Calculated properties

| formula | symmetry | case | functional | remark | result | observed |
|---|---|---|---|---|---|---|
| CoVSe3 | P21/m | - | PBEsol+DMFT | - | largest lasting moment of a d shell in the paramagnet 0.724 μB; largest instantaneous moment of a d shell 1.998 μB; mass enhancement of the quasiparticles 1.604 | - |
| GeNb5RuSi | P-4m2 | periodic 2/2 multilayer | DFT-r2SCAN | - | density of states within about 0.4 eV of the Fermi level 0.466 states/eV per atom | - |
| AuCu2 | Cmcm | - | DFT-r2SCAN | - | lattice constant a 3.652 Å; lattice constant b 11.62 Å; lattice constant c 3.845 Å; density 13.19 g/cm³; mean distance to the nearest neighbour 2.602 Å; mean distance from Au to its 12 nearest neighbours 2.699 Å | - |
| gamma-molybdenum monocarbide | - | - | MACE-MPA-0 (machine-learned potential) | - | volume 10.3 Å³ per atom | - |
| BiCdHSr | P4/nmm | - | M08-SO | - | median energy of the optical transitions 5.651 eV | - |
| Ca3Zn | P4/mmm | - | DFT-PBEsol | - | volume 31.8 Å³ per atom | - |
| Ti2TaMoCu2 | P21/m | 2 + 2 superlattice | DFT-PBEsol | - | volume 14.7 Å³ per atom | - |
| beta-W-type InNb3 | - | - | DFT-r2SCAN | - | energy of formation -0.05 eV per atom | - |
| Au4Pd | Immm | - | DFT-r2SCAN | - | energy of formation -0.07 eV per atom | - |
| orthorhombic Cu2GeSe3 | Imm2 | - | DFT-PBEsol | - | energy of formation -0.23 eV per atom | formation enthalpy -173.9 kJ/mol (298 K, EMF) |
| ordered Ta0.5Nb0.5S2 | P-3m1 | periodic 1/1 multilayer | LDA+SOC | - | density of states within about 0.4 eV of the Fermi level 0.507 states/eV per atom | - |
| AlFeIrTi | F-43m | - | DFT-HSE06 | - | calculated band gap 1.66 eV | - |
| N2Sc3Y3Zn2 | R-3m | periodic 1/1 multilayer | DFT-PBEsol | - | density of states within about 0.4 eV of the Fermi level 0.821 states/eV per atom; shear modulus (Hill average) 69.63 GPa; Young's modulus (Hill average) 168.8 GPa; Poisson's ratio (Hill average) 0.212; longitudinal speed of sound in a polycrystal 6.183 km/s; transverse speed of sound in a polycrystal 3.736 km/s | - |
| In2SeS | - | sheet, two layers, parallel, S over Se | r2SCAN+D3(BJ) | doubtful | ionization potential 6.04 eV | - |
| Cd2SeTe3Zn2 | R3m | periodic 2/2 multilayer | DFT (LDA) | doubtful: it includes the strain energy of another functional's geometry | energy of formation -0.28 eV per atom | - |
| Co2CuRu3 | P3m1 | - | DFT-PBEsol | - | density of states within about 0.4 eV of the Fermi level 0.891 states/eV per atom; spin polarisation near the Fermi level -24.20 %; largest spin moment on one atom 1.705 μB | - |